At the harmonic transition-state theory on rev-vdW-DF2 level, SiBrCl* dissociation to SiCl* and Br* on C54-phase TiSi2(131) with mixed Si/Ti termination (indexed with a < b < c) (remark: this method missed its lab check on barriers; further bonds break past the saddle) shows a log10 of the forward rate constant in s⁻¹ (200 °C) of 12.2, a log10 of the forward rate constant in s⁻¹ (300 °C) of 12.2, a log10 of the forward rate constant in s⁻¹ (400 °C) of 12.2 and a log10 of the backward rate constant in s⁻¹ (300 °C, per site at unit coverages) of 10.4.
According to r²SCAN+rVV10 with PBEsol's Born charges and ε∞, CaTiO3 crystallized in a perovskite lattice (film orientation: (001), biaxial strain: +1%, space group: P1, axes: pseudocubic with a ≤ b, single domain, temperature: 0 K, fixed strain) (remark: this method missed its lab check; functionals disagree on how polar it is; the cell is polar, so this may be a frozen ferroelectric's response; r2SCAN+rVV10 missed a lab check of how strain shifts anatase's soft mode; r2SCAN+rVV10 overestimates undoped CaTiO3's permittivity) has a polarization induced by 1 MV/cm (normal to the film, in the softer sense) of 12.28 μC/cm² and an energy density stored at 1 MV/cm (normal to the film, in the softer sense) of 5.64 J/cm³.